r²SCAN-D4//ωB97X-D3(BJ) run on gas-phase dissociative ionization e⁻ + SnH2(vinyl) → SnH(vinyl)⁺ (rearranged) + H + 2 e⁻ (remark: not checked against measurements) finished: thermochemical threshold energy at 0 K = 8.53 eV
CCSD(T)//ωB97X-D3(BJ) run on the gas-phase dissociative electron attachment e⁻ + GeH3I → GeH2I + H⁻ (remark: not checked against measurements) finished: thermochemical threshold energy at 0 K = 2.75 eV
CCSD(T)//ωB97X-D3(BJ) run on gas-phase electron-impact dissociative ionization GaCl3(OH2) + e⁻ → Cl⁺ + GaCl2(OH2) + 2e⁻ (remark: not checked against measurements) finished: thermochemical threshold energy at 0 K = 17.28 eV
ωB97M-V//ωB97X-D3(BJ) run on GeF2⁺ formation from gas-phase GeF2Cl (e⁻ + GeF2Cl → GeF2⁺ + Cl + 2e⁻) (remark: not checked against measurements) finished: thermochemical threshold energy at 0 K = 13.09 eV